{"compound": "Rb6Hg3F14", "space_group": "P3", "method": "DFT-r2SCAN", "electron occupation of the 4p subshell per rubidium atom": 6.0, "centre of gravity of the occupied Rb 4p states with respect to the top of the valence band [eV]": -7.37, "electron occupation of the 5d subshell per mercury atom": 9.7, "centre of gravity of the occupied Hg 5d states with respect to the top of the valence band [eV]": -4.24, "electron occupation of the 2p subshell per fluorine atom": 5.7, "centre of gravity of the occupied F 2p states with respect to the top of the valence band [eV]": -1.62}
{"compound": "NbCoIrGa", "space_group": "I-4m2, no. 119", "method": "DFT-r2SCAN", "electron occupation of the 4d subshell per niobium atom": 4.2, "mean energy of the filled niobium 4d states measured from the Fermi level [eV]": -3.65, "electron occupation of the 3d subshell per cobalt atom": 7.9, "mean energy of the filled cobalt 3d states measured from the Fermi level [eV]": -1.87, "electron occupation of the 5d subshell per iridium atom": 7.9, "mean energy of the filled iridium 5d states measured from the Fermi level [eV]": -3.83}